formula & symmetry & case & method & remark & result \\
\hline
monoclinic HfO2 & P21/c & (F_O + Sn_Hf) complex, charge 0, spin 1/2, on the O site with 3 Hf at a mean 2.08 Å, about C1 symmetry, nucleus: F with 2 Hf at 2.08 to 2.21 Å and 1 Sn at 2.34 Å, part of the defect, 2.34 Å from the atom with the most spin & PBEsol on HSE06 geometries & this charge is never the stable one; in a test radical the isotropic part was over 25% off the all-electron value & isotropic ¹⁹F hyperfine coupling constant 453 MHz; axial component b of the fluorine-19 hyperfine interaction (A∥ = a_iso + 2b) 52.4 MHz \\
α-cristobalite SiO2(101) with 4.9 single silanols per nm² & - & reaction O-BCl2* + H2O2 → O-BCl(OOH)* + HCl (co-reactant's ligand exchange; following O-H* + BCl3 → O-BCl2* + HCl; the grafted B is bonded to one O of the surface), 1.63 nm² cell & r2SCAN+rVV10 & - & TS bond length of the new B-O bond 1.44 Å; TS bond length of the new H-O bond 1.06 Å; TS bond length of the new H-Cl bond 1.74 Å; transition-state O-H bond length, shorter of the two bonds broken 1.09 Å; interatomic O-H distance at the TS for the longer of two bonds that break 1.42 Å; saddle-point distance R(B···Cl) of the bond broken in the reaction 2.34 Å \\